DFT results

When manganese on the titanium site in ilmenite magnesium titanate (substitution level 1/14) is calculated with DFT-r2SCAN, the net magnetic moment of the simulation cell (spin only) is 3 μB and the maximum local spin moment is 2.607 μB.

When a neutral boron interstitial defect in monoclinic PdZrMoSe<sub>6</sub> (Cm) (relative to the pure elements, supercell of 27 atoms) is calculated with OFR2 (remark: doubtful: it includes the strain energy of another functional's geometry), the formation energy E<sub>f</sub> is 1.33 eV.

We ran DFT-PBEsol on a neutral vacant nitrogen site (next to 6 Ti) in tetragonal HfTi<sub>3</sub>C<sub>2</sub>N<sub>2</sub> (P4/mmm) (32-atom host supercell) and found that its density of electronic states g(E) within roughly 0.4 eV on either side of the Fermi level is 0.279 states/eV per atom.

We ran DFT-r2SCAN on a neutral Sr vacancy (site 2 of 2) in Sr2CaPbSe4 (P2/m) (32-atom cell) and found that its average nearest-neighbor outward relaxation at the defect site is 0.114 angstrom and its largest displacement of a host atom is 0.126 angstrom.

When a neutral As-on-P antisite (next to 3 Al and 1 In) in In4Al4P3As5 (Cm) (32-atom cell, from the pure elements) is calculated with PBEsol+D3(BJ) (remark: doubtful: it includes the strain energy of another functional's geometry), the formation energy E<sub>f</sub> is 0.09 eV.

When Cd2SiO4 (Fddd) is calculated with DFT-PBEsol, the calculated energy gap is 1.58 eV.

We ran MS1 on a tetragonal La<sub>2</sub>Y<sub>4</sub>Sn<sub>3</sub>O<sub>2</sub>(101) slab (I4/mmm) (13.7 Å slab) and found that its electron work function is 2.59 eV.

When a hexagonal NbNi<sub>2</sub>(10-10) slab (P6<sub>3</sub>/mmc) (4.1 Å slab) is calculated with HSE03 (remark: doubtful: it includes the strain energy of another functional's geometry), the surface formation energy is 2.23 J/m^2.

We ran DFT-r2SCAN on germanium on the gallium site in cubic Ba<sub>2</sub>GaSn<sub>6</sub> (Fm-3m) (substitution level 1/4) and found that its unit-cell edge length a is 10.39 angstrom.

When a neutral Nb-on-W antisite in Nb2WMo3 (Cmmm) (36-atom cell) is calculated with OFR2, the density of electronic states g(E) within roughly 0.4 eV on either side of the Fermi level is 0.561 states/eV per atom.

We ran TASK on an orthorhombic Mg<sub>3</sub>Ga<sub>2</sub>Al(010) slab (Ibam) (21.3 Å slab) (remark: doubtful) and found that its electron work function is 3.04 eV.

We ran DFT-PBEsol on the (100) surface of TaNb5W2 (I4/mmm) (11.4 Å film) and found that its density of electronic states g(E) within roughly 0.2 eV on either side of the Fermi level is 1.040 states/eV per atom.